When tetragonal Al2P4SnZn [I-42m, no. 121] (temperature: 300, grain: 20, mass of: Al, mass: 114.8) is calculated with Boltzmann equation in r2SCAN, with Al's mass set to 114.8, the relative coherence contribution to the lattice thermal conductivity at 300 K (BTE, r2SCAN, one element's mass changed) is 0.14 %, the Γ_4ph/Γ_total of heat-carrying phonons at 300 K (r2SCAN, BTE, mass of one element changed) is 15.4 %, the phonon mean free path at 50% cumulative lattice thermal conductivity at 300 K (BTE, r2SCAN, one element's mass changed) is 472.0 nm, the lattice thermal conductivity along the a axis at 300 K from the Boltzmann transport equation in r2SCAN with the atomic mass of one element changed is 56.02 W/m·K, the phonon thermal conductivity along the b axis at T = 300 K from r²SCAN Boltzmann transport calculations with the mass of one atomic species modified is 56.02 W/m·K and the lattice thermal conductivity along the c axis at 300 K (BTE, r2SCAN, one element's mass modified) is 52.25 W/m·K. We ran DFT (r2SCAN) on the (100) cubic perovskite O3SrZr surface and found that its E_surf is 1.2 J/m^2. We ran DFT (r2SCAN) on the (0001) rhombohedral AgHf4N3 surface [R-3m, no. 166] and found that its E_surf is 1.6 J/m^2. When η-NTi4Zn2 is calculated with DFT (r2SCAN), the theoretical energy band gap is 0.0 eV. When orthorhombic NSnTi3 [Cmcm, no. 63] is calculated with r2SCAN, for the best-conducting or the mean polarisation (remark: above a zero of ε1 at 2.05 eV that is too damped to count), the energy of the lowest-lying plasmon mode for the most conducting or the mean polarization is 15.79 eV. We ran HSE06, on the structure from r2SCAN+rVV10 on K2TlGdI6 [C2] and found that its ε_inf is 3.44. When the (131) surface of Mg3TeSe2 [C2/c] is calculated with DFT (r2SCAN), the E_surf is 0.3 J/m^2. When orthorhombic CdCu2Nd2 [Cmmm, no. 65] is calculated with r2SCAN, from the optical spectrum, the plasma frequency of the conduction electrons is 3.85 eV. We ran AMSET without the carriers' screening of phonons (r2SCAN's bands fitted to HSE06's, with spin-orbit coupling) on tetragonal As2CuGa3Te2 [P-4m2, no. 115] and found that its p-type Seebeck coefficient S (10¹⁹ cm⁻³, 900 K, AMSET) is 422 uV/K, its intrinsic hole–polar-phonon scattering rate at 900 K is 52.6 per ps and its Fröhlich scattering fraction for holes in the impurity-free crystal at 900 K is 79 %. We ran DFT (r2SCAN) on monoclinic As4S3Sc8 [C2/m, no. 12] and found that its r2SCAN plasma frequency is 2.95 eV, its electrical resistivity of a square nanowire 8 nm wide at 300 K (r2SCAN) is 66.6 μΩ-cm, its electron-phonon resistivity at 77 K in the Ziman approximation is 4.98 μΩ-cm, its τ_Drude (300 K, r2SCAN) is 12.5 fs, its r2SCAN phonon-limited TCR at 300 K is 0.384 % per K and its resistivity anisotropy ρ_max/ρ_min (r2SCAN) is 1.10. We ran DFT (r2SCAN) on cubic NScZr3 [Pm-3m, no. 221] and found that its mean interband contribution to Im ε between 800 and 2500 nm is 33.8, its average C_abs/V of a small sphere in water (λ = 700–1350 nm) is 6.9 μm² per μm³ and its average C_abs/V of a small sphere in water (λ = 400–700 nm) is 14.3 μm² per μm³. When orthorhombic Ag2CdLi [Pmmn, no. 59] is calculated with DFT (r2SCAN), the rms group velocity of electrons at the Fermi energy is 11.44 10⁵ m/s, the ω_p (E ∥ a) is 7.98 eV, the plasma energy along the b direction is 6.47 eV and the unscreened plasma frequency along c is 7.31 eV.